rSCAN predicts that RbK2ScCl6 [R-3, No. 148] (remark: doubtful: it includes the strain energy of another functional's geometry) has a mixing energy relative to K3ScCl6 and Rb3ScCl6 in the R-3 structure of 8.161 meV atom⁻¹.